First-principles data

DFT-r2SCAN gives Ba2RhPt3Ge4 (P-4m2) a formation energy of -0.79 eV per atom. DFT-HSE06 gives K₃AgCu₂Cl₈ (No. 164) a calculated energy gap of 0.00 eV. r2SCAN+rVV10 gives Ca₄Cu₃Sb₈ (No. 115) a V/N of 24.9 A^3/atom. DFT-r2SCAN predicts that TaRu₃Ge₂ (No. 123) has a stiffness coefficient c11 of 363 GPa, a stiffness coefficient c12 of 152 GPa, a stiffness coefficient c13 of 204 GPa, a stiffness coefficient c33 of 364 GPa, a stiffness coefficient c44 of 66.2 GPa and a stiffness coefficient c66 of 92.5 GPa.